Computed values

compound  symmetry  functional  magnetic moment [μB per atom]
Ni2FeO3  Immm  r²SCAN  0.00
BaZn5  P6/mmm  r²SCAN  0.00
tetragonal palladium mercury sulfide (Pd5HgS)  P4/mmm  r²SCAN  0.00
monoclinic calcium zirconium oxide (Ca2Zr3O8)  C2/m  r²SCAN  0.00
orthorhombic AgB3O5  Pna21  HSE  0.00
rhombohedral Sn2AsS  R-3m  GGA-PBEsol  0.00
Sr11Bi4Sb6  I4/mmm  r2SCAN+rVV10  0.00
tetragonal mercury beryllium telluride (Hg4BeTe5)  I-4  r2SCAN+rVV10  0.00
BiAsO4  I41/amd  r²SCAN  0.00
cubic intermetallic Mn2CoPd  Fm-3m  r²SCAN  2.32
monoclinic ordered NaGa0.5Al0.5Sn2  P21  r²SCAN  0.00
tetragonal intermetallic La2Ni2In  P4/mbm  r²SCAN  0.00
tetragonal SnGaAgSiP4  I-4  r²SCAN  0.00
YInS2  R-3m  r2SCAN+rVV10  0.00
cubic ordered Mg0.75Cd0.25Po  P-43m  r2SCAN+rVV10  0.00
monoclinic BiNa2SbSe4  P21/m  r²SCAN  0.00
rhombohedral Ti3B4N  R-3m  r²SCAN  0.00
orthorhombic ordered Rb0.5Na0.5AlC2N4  P21212  r2SCANh  0.00
rhombohedral Ti4B4CN  R-3m  r²SCAN  0.00
WC-type ZrSe  -  r²SCAN  0.00
hexagonal scandium zirconium nitride (ScZrN2)  P63/mmc  r2SCAN+rVV10  0.00
tetragonal ordered MoAlGe0.5Si0.5  P4mm  r²SCAN  0.00
rhombohedral AlGdSiO  R-3m  r²SCAN  0.00
monoclinic titanium nitride (Ti5N2)  C2/c  r²SCAN  0.00